First-principles data

According to DFT (r2SCAN), Eu1 Ge2 Rh2 (#139) has an electron occupation of the 4s subshell per germanium atom of 1.3, a barycentre of the filled part of the Ge 4s band referenced to the Fermi energy of -9.42 eV, an electron occupation of the 4p subshell per germanium atom of 2.7 and a barycentre of the filled part of the Ge 4p band referenced to the Fermi energy of -3.67 eV.

According to r2SCAN+U, Ag2 F6 V1 (#14) has an electron occupation of the 4d subshell per silver atom of 9.9, an Ag 4d-band center vs. VBM (occupied states) of -0.97 eV, an electron occupation of the 3d subshell per vanadium atom of 2.7, a V 3d-band center vs. VBM (occupied states) of -4.09 eV, an electron occupation of the 2p subshell per fluorine atom of 5.6 and a F 2p-band center vs. VBM (occupied states) of -4.32 eV.